At the DFT-r2SCAN level, a (101) slab of tetragonal Sc₄AsSe₄ (#87) (outermost layer Se, subsurface Sc) shows a direction-averaged surface stress (tensile positive) of 0.0 N/m.

According to DFT-r2SCAN, a (100) slab of tetragonal Hf₅Si₄ (#92) (outermost layer Si, subsurface half a layer of Hf and Hf₂Si) has a direction-averaged surface stress (tensile positive) of 2.2 N/m.

According to DFT-r2SCAN, a (101) slab of tetragonal BaMn₂Ge₂ (#139) (outermost layer half a layer of Ba, subsurface Mn) has a direction-averaged surface stress (tensile positive) of 0.5 N/m.

According to DFT-r2SCAN, the (100) surface of WMoO4 (P-1) (ending in half a plane of Mo over O) has a direction-averaged surface stress (tensile positive) of -2.6 N/m.

According to DFT-r2SCAN, a (10-10) slab of hexagonal YbCuPb (#194) (outermost layer CuPb, subsurface 2 Yb) has a direction-averaged surface stress (tensile positive) of 1.7 N/m.

According to r²SCAN+rVV10, the (10-1) surface of monoclinic VTe2 (C2/m) (ending in Te over V) has a direction-averaged surface stress (tensile positive) of 0.6 N/m.

At the DFT-r2SCAN level, a (100) slab of cubic Co₂VSi (#225) (outermost layer half a layer of Co, subsurface VSi) shows a direction-averaged surface stress (tensile positive) of 3.5 N/m.

According to DFT-r2SCAN, a (001) slab of orthorhombic BaMgSi (#62) (outermost layer Ba, subsurface Si) has a direction-averaged surface stress (tensile positive) of 1.7 N/m.

At the DFT-r2SCAN level, a (001) slab of tetragonal SrRhGeN (#129) (outermost layer SrN, subsurface Ge) shows a direction-averaged surface stress (tensile positive) of 1.7 N/m.

According to DFT-r2SCAN, a (110) slab of B2 LuCd (outermost layer LuCd, subsurface LuCd) has a direction-averaged surface stress (tensile positive) of 1.0 N/m.

At the DFT-r2SCAN level, a (201) slab of tetragonal Y₂Pt₂In (#127) (outermost layer Pt, subsurface Y) shows a direction-averaged surface stress (tensile positive) of 1.0 N/m.

According to r²SCAN+rVV10, a (11-1) slab of monoclinic VPS₄ (#12) (outermost layer S, subsurface S, P and V) has a direction-averaged surface stress (tensile positive) of 0.3 N/m.

According to DFT-r2SCAN, a (211) slab of tetragonal Zr₂Co (#140) (outermost layer Co, subsurface Zr) has a direction-averaged surface stress (tensile positive) of 1.3 N/m.

According to DFT-r2SCAN, a (24-1) slab of monoclinic Zr₂CO (#15) (outermost layer Zr₂CO, subsurface Zr₂CO) has a direction-averaged surface stress (tensile positive) of 3.3 N/m.

According to DFT-r2SCAN, a (001) slab of orthorhombic scandium monoxide (#59) (outermost layer O, subsurface Sc) has a direction-averaged surface stress (tensile positive) of -1.3 N/m.

According to DFT-r2SCAN, a (100) slab of orthorhombic CrCoSi (#62) (outermost layer Cr, subsurface Co) has a direction-averaged surface stress (tensile positive) of -0.8 N/m.

At the DFT-r2SCAN level, a (100) slab of B2 HoHg (outermost layer half a layer of Hg, subsurface Ho) shows a direction-averaged surface stress (tensile positive) of 0.8 N/m.

At the r²SCAN+U level, a (001) slab of low-temperature tetragonal La₂NiO₄ (outermost layer 2 O, subsurface 2 La) shows a direction-averaged surface stress (tensile positive) of 2.4 N/m.

According to DFT-r2SCAN, the (100) surface of Y2Mo3Si4 (P21/c) (ending in Si over Y) has a direction-averaged surface stress (tensile positive) of 2.4 N/m.

According to DFT-r2SCAN, a (111) slab of tetragonal iron trialuminide (#136) (outermost layer half a layer of Al, subsurface Al) has a direction-averaged surface stress (tensile positive) of 1.8 N/m.

At the DFT-r2SCAN level, a (100) slab of orthorhombic Y₄PtS₂ (#63) (outermost layer Y₄PtS₂, subsurface Y₄PtS₂) shows a direction-averaged surface stress (tensile positive) of 1.1 N/m.

According to DFT-r2SCAN, the (110) surface of Ir3Ge7 (Im-3m) (ending in half a plane of Ge over IrGe) has a direction-averaged surface stress (tensile positive) of 1.0 N/m.

At the DFT-r2SCAN level, a (10-11) slab of rhombohedral NaYbS₂ (#166) (outermost layer half a layer of Na, subsurface S) shows a direction-averaged surface stress (tensile positive) of 0.2 N/m.

At the DFT-r2SCAN level, a (010) slab of orthorhombic Sm₃Ir₂Si₂ (#63) (outermost layer 2 Sm, subsurface Ir) shows a direction-averaged surface stress (tensile positive) of 0.8 N/m.

At the DFT-r2SCAN level, the (101) surface of Zr8Si (I4/mmm) (ending in half a plane of Zr2Si over 3 Zr) shows a direction-averaged surface stress (tensile positive) of 1.4 N/m.

According to DFT-r2SCAN, the (100) surface of Y6Mg5Bi (Immm) (ending in Y6Mg5Bi over Y6Mg5Bi) has a direction-averaged surface stress (tensile positive) of 0.5 N/m.

At the DFT-r2SCAN level, a (010) slab of alpha-zinc orthovanadate (outermost layer half a layer of ZnO₂, subsurface VO₂) shows a direction-averaged surface stress (tensile positive) of -0.9 N/m.

At the DFT-r2SCAN level, a (201) slab of monoclinic Hf₂Ti₂C₃ (#12) (outermost layer Ti, subsurface C) shows a direction-averaged surface stress (tensile positive) of 1.9 N/m.

At the DFT-r2SCAN level, a (021) slab of orthorhombic ScMgNi (#63) (outermost layer Sc, subsurface MgNi) shows a direction-averaged surface stress (tensile positive) of 0.8 N/m.

According to DFT-r2SCAN, the (001) surface of Y5Pt2Sb (I4/mcm) (ending in half a plane of Sb over 2 Y) has a direction-averaged surface stress (tensile positive) of -0.4 N/m.

At the r²SCAN+rVV10 level, a (010) slab of monoclinic SnGeTe₂ (#6) (outermost layer half a layer of GeTe, subsurface SnTe) shows a direction-averaged surface stress (tensile positive) of 0.2 N/m.

At the DFT-r2SCAN level, a (103) slab of orthorhombic SrAg₂Al₅ (#71) (outermost layer Ag, subsurface 2 Al) shows a direction-averaged surface stress (tensile positive) of 0.9 N/m.